Simulation summary

## cubic ZnCuAuTi (space group F-43m, cubic)
r2SCAN meta-GGA results
formation energy from the elements: -0.3 eV per atom

## monoclinic Ir2SbAsSe2 (space group P2_1, monoclinic)
N12 results
formation energy from the elements: -0.4 eV per atom